PET-OMat-S (machine-learned potential) gives CoCu2 (I4/mmm, #139) a Voigt–Reuss–Hill shear modulus of 54.82 GPa, an E_Hill of 147.6 GPa, a single-crystal elastic constant C11 of 275.9 GPa, a single-crystal elastic constant C12 of 78.78 GPa, a single-crystal elastic constant C13 of 132.9 GPa and a single-crystal elastic constant C33 of 201.7 GPa. PET-OMat-S (machine-learned potential) gives NiCo2SiGe (P3m1, #156) a Voigt–Reuss–Hill shear modulus of 67.67 GPa, an E_Hill of 180.9 GPa, a single-crystal elastic constant C11 of 286.7 GPa, a single-crystal elastic constant C12 of 185.0 GPa, a single-crystal elastic constant C13 of 95.26 GPa and a single-crystal elastic constant C33 of 335.5 GPa. MACE-MPA-0 (machine-learned potential) predicts that NbWCr2N2 (P4mm, #99) has a Voigt–Reuss–Hill shear modulus of 96.58 GPa, an E_Hill of 256.2 GPa, a single-crystal elastic constant C11 of 439.8 GPa, a single-crystal elastic constant C12 of 239.4 GPa, a single-crystal elastic constant C13 of 154.1 GPa and a single-crystal elastic constant C33 of 309.1 GPa. MACE-MPA-0 (machine-learned potential) predicts that Fe8CN (Fm-3m, #225) has a Voigt–Reuss–Hill shear modulus of 96.53 GPa, an E_Hill of 253.4 GPa, an ω_max(Γ) of the simulation cell of 586.0 cm-1, an excess enthalpy over a mechanical mixture of Pm-3m Fe4N and Pm-3m Fe4C of 19.41 meV/atom, a Poisson's ratio (Voigt–Reuss–Hill average) of 0.312 and an aggregate compressional wave velocity VP of 6.955 km s⁻¹. PET-OMat-S (machine-learned potential) gives Al3Cu (Pm-3m, #221) a Voigt–Reuss–Hill shear modulus of 26.86 GPa, an E_Hill of 74.28 GPa, a mixing enthalpy (reference states: Al and Cu, both in space group Fm-3m) of -26.99 meV/atom, a Poisson's ratio (Voigt–Reuss–Hill average) of 0.383, an aggregate compressional wave velocity VP of 5.956 km s⁻¹ and a transverse sound velocity vt of the polycrystalline aggregate of 2.595 km s⁻¹. PET-OMAD-S (machine-learned potential) gives ordered Na0.75Li0.25H (Pm-3m, #221) a Voigt–Reuss–Hill shear modulus of 18.80 GPa, an E_Hill of 44.56 GPa and an ω_max(Γ) of the simulation cell of 897.0 cm-1. PET-MAD-S 1.6 (machine-learned potential) predicts that Si5C3Ge2 (C2) has a Voigt–Reuss–Hill shear modulus of 106.6 GPa, an E_Hill of 255.2 GPa, a Poisson's ratio (Voigt–Reuss–Hill average) of 0.197, a Vickers hardness HV from an empirical formula of 16.10 GPa, an aggregate compressional wave velocity VP of 8.559 km s⁻¹ and a transverse sound velocity vt of the polycrystalline aggregate of 5.258 km s⁻¹. r2SCAN predicts that spinel CdIn2O4 (Fd-3m) has a Voigt–Reuss–Hill shear modulus of 47.54 GPa, an E_Hill of 128.8 GPa, a single-crystal elastic constant C11 of 188.2 GPa, a single-crystal elastic constant C12 of 127.3 GPa and a single-crystal elastic constant C44 of 64.12 GPa. r2SCAN+rVV10 gives NbWSe2Te2 (P-6m2) a Voigt–Reuss–Hill shear modulus of 10.80 GPa, an E_Hill of 29.71 GPa, a single-crystal elastic constant C11 of 77.00 GPa, a single-crystal elastic constant C12 of 66.30 GPa, a single-crystal elastic constant C13 of 19.61 GPa and a single-crystal elastic constant C33 of 40.95 GPa. MACE-MPA-0 (machine-learned potential) gives Pd3Ru2PtSi3 (Amm2, #38) a Voigt–Reuss–Hill shear modulus of 61.16 GPa, an E_Hill of 165.9 GPa, an ω_max(Γ) of the simulation cell of 344.2 cm-1, a Poisson's ratio (Voigt–Reuss–Hill average) of 0.356, an aggregate compressional wave velocity VP of 5.129 km s⁻¹ and a transverse sound velocity vt of the polycrystalline aggregate of 2.424 km s⁻¹. PBEsol gives CuGaW2O8 (P2, #3) a Voigt–Reuss–Hill shear modulus of 65.30 GPa, an E_Hill of 174.1 GPa and a Poisson's ratio (Voigt–Reuss–Hill average) of 0.333. MACE-MPA-0 (machine-learned potential) gives Al3InSb3As (R3m, #160) a Voigt–Reuss–Hill shear modulus of 23.71 GPa, an E_Hill of 61.62 GPa, an ω_max(Γ) of the simulation cell of 295.1 cm-1, an excess enthalpy over a mechanical mixture of P-43m In4Sb3As and P-43m Al4Sb3As of 8.629 meV/atom, a Poisson's ratio (Voigt–Reuss–Hill average) of 0.299 and a Vickers hardness HV from an empirical formula of 3.580 GPa. PET-MAD-S 1.6 (machine-learned potential) gives ordered Hf0.5Ti0.5Si2 (Amm2, #38) a Voigt–Reuss–Hill shear modulus of 96.13 GPa and an E_Hill of 231.5 GPa. PBEsol gives NaH3SeO5 (Cc, #9) a Voigt–Reuss–Hill shear modulus of 11.61 GPa, an E_Hill of 30.13 GPa, an ω_max(Γ) of the simulation cell of 3356 cm-1, a Poisson's ratio (Voigt–Reuss–Hill average) of 0.298, an aggregate compressional wave velocity VP of 3.910 km s⁻¹ and a transverse sound velocity vt of the polycrystalline aggregate of 2.098 km s⁻¹. When GaAs (F-43m) is measured, the shear modulus is 48.7 GPa, the Young's modulus is 116 GPa, the C11 is 122.1 GPa (zincblende), the C12 is 56.6 GPa (zincblende), the C44 is 60 GPa (cubic) and the Poisson's ratio is 0.24. PW91 predicts that ZB GaAs (remark: doubtful: the k-mesh, or the interpolation on it, may be too coarse) has a Voigt–Reuss–Hill shear modulus of 39.05 GPa, an E_Hill of 96.51 GPa, a single-crystal elastic constant C11 of 98.35 GPa, a single-crystal elastic constant C12 of 42.09 GPa, a single-crystal elastic constant C44 of 48.65 GPa and a Poisson's ratio (Voigt–Reuss–Hill average) of 0.236. r2SCAN gives ordered Sn0.125Ge0.125Si0.75 (Cm, #8) a Voigt–Reuss–Hill shear modulus of 59.22 GPa, an E_Hill of 144.0 GPa, an excess enthalpy over a mechanical mixture of C2/m GeSi3 and C2/m SnSi3 of 3.306 meV/atom, a Poisson's ratio (Voigt–Reuss–Hill average) of 0.216, a Vickers hardness HV from an empirical formula of 8.942 GPa and an aggregate compressional wave velocity VP of 6.935 km s⁻¹.